Calculated properties

Compound, Space group, System, Functional, Remark, Result
solid Li4Na4(OtBu)8, -, "crystal of discrete molecules, P21, 4 f.u. per primitive cell", rev-vdW-DF2, -, crystal density 1.067 g cm⁻³; lattice repeat distance along the unique axis 11.872 Å
MoSF4(cr), -, "chain structure, space group Pca21, 24 formula units per primitive cell", rev-vdW-DF2, "the volume may be wrong, to judge by measurements", "crystal density 3.102 g cm⁻³; minimum lattice parameter, min(a, b, c) 8.393 Å; second-largest lattice constant 11.127 Å; largest lattice constant 28.065 Å"
solid Fe(C15H19O)(C5H5) (C15H19O has SMILES c1c[cH-]c(OC2C3CC4CC(C3)CC2C4)c1), -, "molecular crystal, space group P21/c, 4 formula units per primitive cell", rev-vdW-DF2, -, crystal density 1.484 g cm⁻³; lattice repeat distance along the unique axis 13.494 Å
niobium metal, Im-3m, "carbon atoms inserted at random interstitial positions, 6.0 defects per 100 lattice sites", DFT (PBEsol), -, theoretical density 8.52 g cm⁻³; volume change relative to the perfect crystal with the same number of lattice sites (uncertainty at least 0.5 percentage points) 3.0 %
molybdenum, Im-3m, "rhodium atoms randomly occupying molybdenum lattice sites, 12.0 defects per 100 lattice sites", DFT (PBEsol), -, theoretical density 10.7 g cm⁻³; volume change relative to the perfect crystal with the same number of lattice sites (uncertainty at least 0.5 percentage points) -1.1 %
Zr4Al3, P6/mmm, "zirconium atoms randomly occupying aluminum lattice sites, 6.2 defects per 100 lattice sites, i.e. 14% of the Al sublattice", DFT (PBEsol), -, theoretical density 5.69 g cm⁻³; volume change relative to the perfect crystal with the same number of lattice sites (uncertainty at least 0.5 percentage points) 2.6 %
polar orthorhombic (Pca21) HfO2 with Sc on 6.25% of the cation sites and H on 3.12% of the anion sites, -, "stress-free, one quasi-random Hf30Sc2O62H2 cell", r2SCAN+rVV10, -, calculated density 10.109 g cm⁻³; effective polar phonon frequency 322 cm-1